First-principles data

At the HSE06+D3 level, SrSeO3 [Pnma, orthorhombic] (remark: with a line 99% as strong at 849 cm⁻¹) shows a strongest Raman line above 50 cm⁻¹ in HSE06 of 780 cm⁻¹.